First-principles data

| compound | space group | system | method | remark | result |
|---|---|---|---|---|---|
| monoclinic WMo$_2$S$_6$ | Cm, No. 8 | neutral S on the Mo site, 36-atom supercell, referenced to the pure elements | PET-OMat-S (machine-learned potential) | doubtful: it includes the strain energy of another functional's geometry | formation energy 6.1 eV |
| monoclinic InGaTe$_3$ (100) surface | C2, No. 5 | 19.1 Å thick | PBEsol | doubtful: the cell's symmetry or starting geometry may have kept it from a lower structure | electron affinity 4.6 eV |
| orthorhombic ordered Ga$_{0.2}$Al$_{0.8}$P$_{0.2}$As$_{0.8}$ (010) surface | Imm2, No. 44 | 10.0 Å thick | r2SCAN+D3(BJ) | - | electron affinity 4.4 eV |
| orthorhombic WRuCu$_2$Al$_6$ | Amm2, No. 38 | - | PBEsol | - | volume 14 Å³ per atom |
| hexagonal FeIrGa | P$\bar{6}$2m, No. 189 | neutral O interstitial defect, 27 atoms/cell | HSE06 | - | density of states within about 0.4 eV of the Fermi level 0.180 states/eV per atom; spin polarisation near the Fermi level 33.07 %; net spin moment of the cell 32.01 μB; largest spin moment on one atom 3.485 μB |
| rock-salt HfN | Fm-3m | Ni substituting for Hf, 1 in 16 | PBEsol | - | substitution energy 3.5 eV |
| tetragonal Ta$_4$Cr (100) surface | I4/m, No. 87 | 10.8 Å thick | HSE06 | - | density of states within about 0.2 eV of the Fermi level 0.816 states/eV per atom |
| orthorhombic Ca$_2$Ir$_3$NiGe$_4$ | C222, No. 21 | - | AM05 | - | density of states within about 0.4 eV of the Fermi level 0.552 states/eV per atom |
| beta-CaB$_2$H$_8$ | P4$_2$/m, No. 84 | substitutional Ba on the Ca site, site fraction 1/4 | PBEsol | - | substitution energy -0.2 eV |
| orthorhombic Ca$_2$LaIr | Pnma, No. 62 | - | SCAN+rVV10 | doubtful: it includes the strain energy of another functional's geometry | formation energy -0.4 eV per atom |
| triclinic GaPOS$_3$ | P1, No. 1 | neutral missing Ga atom, 36 atoms/cell | HSE06 | - | mean outward shift of the defect site's first shell of neighbours 0.266 Å; largest shift of a host atom 1.105 Å |
| orthorhombic WV$_2$IrO$_8$ (010) surface | Imm2, No. 44 | 9.9 Å thick | PBEsol | - | surface energy 0.8 J/m² |